First-principles data

TiW2Re (F-43m, cubic) by r2SCAN, for the best-conducting or the mean polarisation (remark: above a zero of ε1 at 1.92 eV that is too damped to count) -> Epl of the lowest plasmon mode (best-conducting or average polarization) 15.87 eV